Calculated properties

Formula; System; Functional; Remark; Eb (positive if bound) vs. interstitial H 5.8 Å into amorphous InGaZn4O7, EF at the valence band maximum of amorphous InGaZn4O7 [eV]; Binding energy versus interstitial H 5.8 Å into amorphous InGaZn4O7, positive if bound, EF at the center of the a-InGaZn4O7 band gap [eV]; E_bind (> 0 if bound) relative to interstitial H 5.8 Å into amorphous InGaZn4O7, EF at CBM (a-InGaZn4O7) [eV]
substitutional Al on an Zn site with added H near the amorphous HfO2/amorphous InGaZn4O7 interface; 2.3 angstroms inside the InGaZn4O7 (amorphous) from interface 1; r²SCAN; "one site in one model; not checked against measurements"; 0.18; 0.18; 0.18